{"formula": "SbI₃ on α-cristobalite SiO₂(101) with 4.9 single silanols per nm²", "case": "molecularly adsorbed at 0.61 per nm²", "xc": "r2SCAN+rVV10", "remark": "this method missed its lab check", "adsorbate binding energy Eb (more negative = stronger binding) [eV]": -0.79}
{"formula": "wurtzite GaN with Y on 33.3% of the cation sites", "case": "(0001) film at -3% biaxial strain, one quasi-random Ga32Y16N48 cell", "xc": "r2SCAN meta-GGA", "remark": "the same calculation in r2SCAN+rVV10 missed its lab check", "electronic dielectric constant in the basal plane": 5.94, "high-frequency dielectric constant parallel to the c axis": 6.06}
{"formula": "clean Ru(0001) surface", "case": "reaction [C4H9S]* + AlMe2(OiPr) → Me* + [C4H9S]AlMe(OiPr)* (AlMe2(OiPr) = isopropoxodimethylaluminium) at a full inhibitor layer of butanethiol (bound by BuSH → C4H9S* + ½ H2; 5.7 per nm²), less one molecule per cell,, 1.57 nm² of surface per supercell", "xc": "optB88-vdW//r2SCAN+rVV10", "remark": "not checked against measurements; the separated products may be too high", "overall reaction energy, separated reactants to separated products [eV]": 1.19}
{"formula": "loss of H⁺ from gas-phase SiH₂(NH₂)⁺ leaving neutral SiH(NH₂)", "xc": "ωB97M-V//ωB97X-D3(BJ)", "remark": "not checked against measurements", "ΔE_diss(0 K) [eV]": 8.93}
{"formula": "reaction CHC* → CH* + C* on Al/Sc-terminated Al3Sc(111) precovered with 13.8 N per nm²", "case": "slab area 1.16 × 10⁻¹⁴ cm² per cell", "xc": "r2SCAN+rVV10//rev-vdW-DF2", "remark": "the same calculation in rev-vdW-DF2 missed its lab check on clean surfaces' barriers; the surface itself rearranges; the layer rearranges into a higher form than its reference, and a lower one may exist; an adsorbed state may be short-lived; an adsorbed atom has sunk below the surface; the layer has a lower arrangement that the search missed; the barrier may be too high, as the path starts above the reactants' lowest state; counts from the reactant's rearranged layer; the top may be too high, as its layer is in a higher form than the reactant's; the layer is metastable", "reverse barrier height, Eb,rev, from products at infinite separation on the surface [eV]": 2.24}
{"formula": "sublimation 1/2 Zn2(S2CNEt2)2(Et)2(s) → ZnC7H15NS2(g)", "case": "P21/c phase, molecular solid, 2 formula units in each primitive cell", "xc": "rev-vdW-DF2", "remark": "this method missed its lab check on differences between like compounds", "ZPE correction to the sublimation energy [kJ/mol]": -2.0}
{"formula": "NbSi₂", "sg": "No. 180", "case": "isolated 0.88 nm thick (0001) slab, 4-layer slab at 300 K, current in the [101̄0] direction", "xc": "r2SCAN meta-GGA", "remark": "not checked against measurements", "conductance per unit width in the ballistic limit [G₀/nm]": 6.95, "Sharvin conductance per unit area [×10¹⁵ S/m²]": 0.613, "bulk-normalized ballistic conductance per area": 1.78, "σ/σ_bulk (same constant τ)": 1.53}
{"formula": "dimethylamine (DMA) on clean Ta(110)", "case": "molecularly adsorbed at 0.81 per nm²", "xc": "rev-vdW-DF2", "minimum N-Ta distance between adsorbate N and surface Ta [Å]": 2.34}
{"formula": "gas-phase reaction MoOCl4 + Si(OH)(OSiH3)3 → Mo(OSi(OSiH3)3)(OH)Cl4", "case": "second reactant: a molecular model of a lone silanol; surface modeled: silica", "xc": "PBE0-D3(BJ)//ωB97X-D3(BJ)", "remark": "not checked against measurements", "ΔrH(298 K) [kJ/mol]": 13.0}
{"formula": "gaseous osmium tetroxide (OsO4)", "case": "Os atom (bonded to 4 O), molecule in isolation", "xc": "PBEsol ΔSCF on r2SCAN+rVV10 geometries", "remark": "its lab check passed, but lacked some of these elements; functionals disagree widely; less sure for a transition metal in a compound", "core-level Os 4f7/2 binding-energy shift (relative to Os bonded to 10 C in gaseous OsCp2) [eV]": 8.47}
{"formula": "the reaction CO* → C* + O* on Co/Si-terminated CoSi2(110)", "xc": "optB88-vdW//rev-vdW-DF2", "remark": "not checked against measurements", "reaction energy for separately adsorbed reactants and products [eV]": -0.15}
{"formula": "rutile TiO₂ with 1 Ti replaced by Ca and 2 O by F in a supercell of 8 formula units", "case": "most stable of the configurations tested, unstressed P1 structure, axes as in ideal rutile with a ≤ b", "xc": "DFT (PBEsol)", "remark": "the same calculation in PBEsol on the r2SCAN+rVV10 structure missed its lab check", "high-frequency dielectric constant along a": 5.92, "electronic dielectric constant ε∞ along b": 5.79, "high-frequency dielectric constant along c": 6.72}
{"formula": "YCoGa₅", "sg": "No. 123", "case": "r2SCAN lattice parameters and atomic positions", "xc": "LAK", "Sharvin conductance per unit area through the (001) plane [×10¹⁵ S/m²]": 0.276, "Sharvin conductance per unit area through the (100) plane [×10¹⁵ S/m²]": 0.462, "Sharvin conductance per unit area through the (110) plane [×10¹⁵ S/m²]": 0.491, "Sharvin conductance per unit area through the (101) plane [×10¹⁵ S/m²]": 0.427, "Sharvin conductance per unit area through the (111) plane [×10¹⁵ S/m²]": 0.463}
{"formula": "elementary step SiCH₃* + H* → CH₄* + Si* on NiSi(111) with mixed Ni/Si termination", "xc": "r2SCAN+rVV10//rev-vdW-DF2", "remark": "not checked against measurements", "reaction energy for separately adsorbed reactants and products [eV]": 0.83}
{"formula": "an isolated pair of neutral S and Cs atoms", "case": "lowest electronic state found, head-on collision, by centre-of-mass energy", "xc": "scalar-relativistic MP2", "remark": "not checked against measurements", "r_min(E = 1000 eV) [Å]": 0.587}
{"formula": "amorphous In-Ga-Zn-O (In:Ga:Zn = 4:1:1)", "case": "Ga atom (bonded to 4 O; to 5 O without the defect; 2.98 Å from the defect) at interstitial H (charge -1; as a hydroxyl; nearest metals Zn at 2.5 Å, In at 2.8 Å, In at 2.8 Å, Ga at 3.0 Å and Ga at 3.1 Å)", "xc": "r2SCAN meta-GGA", "remark": "such values missed their lab check; a learned potential made the glass; it may ionize in a larger cell; metals trap two of the electrons, and in HSE06 such forms are almost never as stable as charge +1", "NQCC C_Q for Ga-71 [MHz]": 22.0, "EFG asymmetry parameter η": 0.35}
{"formula": "[SiO(OH)₃]⁻(aq)", "case": "tetrahedral, spin multiplicity 1", "xc": "B3LYP-D4/C-PCM with no outer waters", "O–H bond length for the most positively charged H [Å]": 0.968, "ZPE correction [kJ/mol]": 117.5, "coordination number of silicon": 4}
{"formula": "gas-phase reaction Ga(tBu)3 → GaH(tBu)2 + Me2C=CH2", "xc": "transition-state theory on CCSD(T)//PBE0-D3(BJ)", "remark": "not checked against measurements", "common logarithm of the unimolecular rate coefficient in the high-pressure limit (s⁻¹), 200 °C": -2.7, "common logarithm of the unimolecular rate coefficient in the high-pressure limit (s⁻¹), 300 °C": 0.1, "common logarithm of the unimolecular rate coefficient in the high-pressure limit (s⁻¹), 400 °C": 2.1}
{"formula": "isolated Cu atom on a suspended pristine GaS monolayer", "xc": "r2SCAN+rVV10", "remark": "this method missed its lab check", "E_bind at the most favourable binding site, free-atom reference, positive when bound [eV]": 1.57, "most favourable site energy per Cu atom relative to bulk Cu [eV]": 2.57}
{"formula": "amorphous In-Ga-Zn-O (In:Ga:Zn = 10:1:1)", "case": "O atom (bonded to 3 In and 1 Zn; 3.91 Å from the defect) at an O vacancy (charge 0; the missing O was bonded to 3 In; nearest metals In at 2.0 Å, In at 2.1 Å, In at 2.3 Å, In at 2.9 Å and Zn at 3.2 Å)", "xc": "HSE06 on r2SCAN geometries", "remark": "such values missed their lab check; a learned potential made the glass; it may ionize in a larger cell", "oxygen-17 quadrupolar coupling C_Q [MHz]": 2.36}
{"formula": "clean α-Al₂O₃(0001) surface", "case": "N atom (bonded to H and 2 C) of intact adsorbed pyrrole, adsorbed at an areal density of 0.73/nm²", "xc": "r2SCAN ΔSCF on r2SCAN+rVV10 geometries", "remark": "not checked against measurements", "core-level N 1s binding-energy shift (relative to N bonded to H and 2 C in gaseous pyrrole) [eV]": -0.29, "initial-state part of the N 1s shift (relative to N bonded to H and 2 C in gaseous pyrrole) [eV]": 0.78, "final-state (screening) part of the N 1s shift (relative to N bonded to H and 2 C in gaseous pyrrole) [eV]": -1.07}
{"formula": "Ge(100)-(2×1), with one H on each dimer atom", "case": "reaction Ge-H* + Hf(NEtMe)4 → Ge-Hf(NEtMe)3* + HNEtMe (ligand exchange on a hydrogen-ended surface), 1.28 nm² cell", "xc": "transition-state theory on HSE06-D3(BJ)//r2SCAN+rVV10", "remark": "not checked against measurements; a lower path may exist", "base-10 logarithm of the rate constant (s⁻¹) at 100 °C, with the adsorbed state as the initial state": 7.7, "base-10 logarithm of the rate constant (s⁻¹) at 200 °C, with the adsorbed state as the initial state": 8.7, "base-10 logarithm of the rate constant (s⁻¹) at 300 °C, with the adsorbed state as the initial state": 9.3, "base-10 logarithm of the rate constant (s⁻¹) at 400 °C, with the adsorbed state as the initial state": 9.8}
{"formula": "TiBr4 adsorbed on Ir(111), with a quarter layer of O in fcc hollows (2×2)", "case": "coverage 0.98 per nm², reacted: split into TiBr3 (on Ir and O) and Br (on Ir), 1 Br-Ti bond opened", "xc": "rev-vdW-DF2", "remark": "not checked against measurements; other products may be lower", "reactive chemisorption energy, gas-phase reference (negative = exothermic) [eV]": -3.12}
{"formula": "polar orthorhombic (Pca21) ZrO2 with Ga on 6.25% of the cation sites and compensating vacancies on 1.56% of the O sites", "case": "(001) film at -2% biaxial strain, one quasi-random Zr30Ga2O63 cell, single domain, axis 1 the long one and 3 along the polarization as counted from fluorite", "xc": "DFT-LDA", "remark": "not checked against measurements", "elastic stiffness constant C11 [GPa]": 411, "elastic stiffness constant C22 [GPa]": 410, "elastic stiffness constant C33 [GPa]": 430, "elastic stiffness constant C23 [GPa]": 159, "elastic stiffness constant C13 [GPa]": 141, "elastic stiffness constant C12 [GPa]": 201}